Simulation summary

- Ag1 Se6 V3 in P-31m: r2SCAN+rVV10 volume 21.1 Å³/atom
- C2 Ir1 La1 in P41: DFT (PBE) net moment 0.00 μB/atom